Crystal & Symmetry & System & Method & Surface energy σ [J/m^2] \\
\hline
IrO12Sc6(21-31) surface & R-3, rhombohedral & - & r²SCAN & 1.20 \\
GeSe2Sr(001) surface & P2_1/c, monoclinic & - & r2SCAN+rVV10 & 0.52 \\
CaSe2Sn(111) surface & P4/mmm, tetragonal & - & r2SCAN+rVV10 & 0.56 \\
MgNi4Y(110) surface & F-43m, cubic & - & r²SCAN & 1.92 \\
LaO3V(10-1) surface & Pnma, orthorhombic & - & r2SCAN+U+rVV10 & 1.66 \\
AsIn4P3(110) surface & P-43m, cubic & - & r²SCAN & 0.68 \\
BaBr4 & P-1 & (01-1) surface & r2SCAN+rVV10 & 0.21 \\
LaPtSi2(131) surface & Cmcm, orthorhombic & - & r²SCAN & 1.26 \\
GeSbTi(112) surface & P4/nmm, tetragonal & - & r²SCAN & 1.17 \\
Na2PbO2 & P-1 & (011) surface & r2SCAN+rVV10 & 0.32 \\
Ba8Zn15SnO24 & Fmm2 & (111) surface & r²SCAN & 0.68 \\
CrO4Ra(213) surface & I4_1/a, tetragonal & NM calculation & r²SCAN & 0.42 \\